| Formula | Space group | Case | Theory | Formation energy [eV] |
|---|---|---|---|---|
| rhombohedral Ga3PSb2 | R3 | neutral oxygen interstitial (O(i)), 24-atom supercell, referenced to the pure elements | r2SCAN+D3(BJ)-ATM | -2.1 |
| rhombohedral Zn3Mg2Se4Te | R3m | neutral tellurium on the selenium site (TeSe) (site 4 of 4), 40-atom supercell, referenced to the pure elements | PET-OMat-S (machine-learned potential) | 0.9 |
| ZrTi3O8 | P-4m2 | neutral Ti vacancy (site 1 of 2), 48-atom cell, from the pure elements | DFT-PBEsol | 16.2 |
| Zr3Cr2N5 | C2/m | neutral Zr vacancy (site 2 of 2), 30-atom cell, from the pure elements | r2SCAN+rVV10 | 2.4 |